Computed values

Within SCAN, InAlZnO$_{4}$ in R3m is found to have a hole conductivity effective mass (directional harmonic mean) of 2.249 m0.

IrRh$_{2}$Al in P4/mmm was studied in PBEsol (remark: without LO-TO splitting), where its highest phonon wavenumber at q = 0 (without LO–TO splitting) equals 320 cm^-1.

Within r2SCAN+rVV10, CdGeSe2 in P4mm (on the lattice of CdSnSe2) is found to have an average nearest-neighbor distance of 2.723 angstrom and a ⟨d⟩ from the Ge site to its 4 NNs of 2.810 angstrom.

Within PET-OMAD-S (machine-learned potential), Sc3GaC in Pm-3m is found to have a Voigt–Reuss–Hill shear modulus of 80.28 GPa, a VRH Young's modulus of 188.9 GPa, an elastic stiffness constant C$_{11}$ of 222.9 GPa, an elastic stiffness constant C$_{12}$ of 34.60 GPa, an elastic stiffness constant C$_{44}$ of 72.16 GPa and a ν$_{H}$ of 0.177.

Within HSE06@PBE, Cs$_{6}$OI$_{4}$ in R$\bar{3}$c is found to have a theoretical smallest valence-to-conduction band gap at the same k-point of 3.555 eV.

NbCrCN in P3m1 (under biaxial strain of +2% in the (11$\bar{2}$0) plane) was studied in PBE, where its D(E) averaged from about 0.2 eV below to about 0.2 eV above E$_{F}$ equals 0.202 states/eV per atom, its strain energy per atom equals 15.50 meV/atom and its average of the two in-plane principal stresses (tension taken as positive) equals 12.70 GPa.

Within PBE0@PBE, ZnSnO$_{3}$ in C2/m (under biaxial strain of -0.8% in the (100) plane) is found to have a theoretical energy band gap of 3.07 eV. In the lab, ZnSnO3 (phase not stated) shows a band gap of 3.5 eV (1e+20 carriers per cm³).

Within PBE+U, Rb4Fe3ZnF12 in R-3m is found to have a total magnetic moment per atom of 0.60 μB/atom.